First-principles data

When the reaction SiH(CH3)3* → Si(CH3)3* + H* on Ru(0001) precovered with 11.8 Si per nm² (1.02 nm² cell) is calculated with harmonic transition-state theory on rev-vdW-DF2 (remark: this method missed its lab check on clean surfaces' barriers; the surface itself rearranges; counts from the reactant's rearranged layer; may be too fast, as any rise to the separated fragments isn't counted), the base-10 logarithm of the reactive sticking coefficient at 300 °C is -1.6.
We ran harmonic transition-state theory on r2SCAN+rVV10//rev-vdW-DF2 on the reaction Rh(CH2CHCH2)3* → Rh(CH2CHCH2)2* + CH2CHCH2* on Rh(111) precovered with 5.1 O per nm² (1.57 nm² cell) (remark: the same calculation in rev-vdW-DF2 missed its lab check on clean surfaces' barriers; any barrier to entering the layer is left out; only an estimate, as no saddle converged; the slab's lower magnetic state isn't used; may be too fast, as any rise to the separated fragments isn't counted) and found that its log10 γ (reaction probability per gas-phase collision with the surface, no blocking by the layer, 300 °C) is 0.0.
When the elementary step NH3* → NH2* + H* on N(CH3)2-covered Mo(110) with 4.5 preadsorbed N(CH3)2 per nm² (1.12 nm² surface supercell) is calculated with harmonic transition-state theory on r2SCAN+rVV10//rev-vdW-DF2 (remark: the same calculation in rev-vdW-DF2 missed its lab check on clean surfaces' barriers; the barrier may be too high, as the path starts above the reactants' lowest state; the layer rearranges into a higher form than its reference, and a lower one may exist; any barrier to entering the layer is left out), the log10 γ (reaction probability per gas-phase collision with the surface, no blocking by the layer, 300 °C) is -3.6.
We ran harmonic transition-state theory on RPBE//rev-vdW-DF2 on the splitting of surface-bound Si3H8 into adsorbed SiH3SiHSiH3 and one hydrogen adatom on the silicon-terminated (112) face of tetragonal MoSi2 precovered with 12.1 oxygen atoms per square nanometer (1.24 nm² surface supercell) (remark: the layer has a lower arrangement that the search missed; the surface itself rearranges; may include a further rebuilding of the surface) and found that its log10 γ (reaction probability per gas-phase collision with the surface, no blocking by the layer, 300 °C) is -17.3.
When the reaction Ir(MeCp)(chd)* → Ir(cyclo[C(CH2)CHCHCHCH])(chd)* + H* on Ir(111) precovered with 3.7 NH per nm² (1.61 nm² cell, chd: 1,3-cyclohexadiene) is calculated with harmonic transition-state theory on RPBE//rev-vdW-DF2 (remark: the search may have missed a lower arrangement of the layer; any barrier to entering the layer is left out; may be too fast, as any rise to the separated fragments isn't counted), the log10 γ (reaction probability per gas-phase collision with the surface, no blocking by the layer, 300 °C) is -19.2.
We ran harmonic transition-state theory on r2SCAN+rVV10//rev-vdW-DF2 on the reaction Cu(hfac)(vtms)* → Cu(vtms)* + hfac* on Al-terminated θ-CuAl2(001) precovered with 15.9 Al per nm² (1.83 nm² cell, hfac: hexafluoroacetylacetonate, vtms: vinyltrimethylsilane, SiC5H12) (remark: the same calculation in rev-vdW-DF2 missed its lab check on clean surfaces' barriers; the saddle has no imaginary mode on a rigid slab; the surface itself rearranges; may be too fast, as any rise to the separated fragments isn't counted) and found that its base-10 logarithm of the reactive sticking coefficient at 300 °C is 0.0.